| Crystal | System | Method | d(Zr–N) for the bond to the leaving group [Å] |
|---|---|---|---|
| aqueous-phase Zr(OH)3-NH2 | initial state, bond at the dash not yet attacked | B3LYP-D4/C-PCM | 2.323 |